1. a Σ3(111) grain boundary in Mo with O in hole 1, in a 2-fold cell: PET-MAD (a learned potential) segregation energy per defect -2.14 eV, excess volume 0.315 Å